Antimony substituting for silicon (Sb(Si)) in thortveitite-type Y2Si2O7 (sublattice concentration 1/6) was studied in PET-OMat-S (machine-learned potential), where its substitution energy equals 6.32 eV.